PBE predicts that InGaNSb (R3m) ((0001) plane strained biaxially by -1%) has an average volume per atom of 22.1 Å³/atom.